Simulation summary

Formula & System & Method & Remark & E_t − E_v (+2/+1), SnO [eV] \\
\hline
an O vacancy near the interface of amorphous Al2O3 on SnO(001) & 2.8 Å into the SnO from interface 2, at a site bonded to 4 Sn & r2SCAN+rVV10 & one site in one model; one charge is only metastable; not converged with the cell's size; the same calculation in HSE06 missed its lab check & -0.42 \\